Calculated properties

We ran HSE06 on cinnabar (HgS) (space group P3121) and found that its theoretical direct band gap is 2.26 eV. In experiments on HgS (P3121), the band gap is 2.1 eV (cinnabar (alpha), direct). When CuGaSnSe<sub>4</sub> (copper gallium tin selenide) (space group I-4, #82) is calculated with strained cells' stresses (r2SCAN), the longitudinal modulus used as AMSET input is 70 GPa. When Y2Co5B4 (space group Fmmm) is calculated with r2SCAN, the net magnetic moment μ is 0.04 μ_B/atom. We ran r2SCANh, of the electrons alone, at long wavelengths on Ba<sub>2</sub>BiSbO<sub>6</sub> (space group R-3, #148) and found that its refractive index anisotropy (Δn) is 0.030 and its refr. index is 2.155.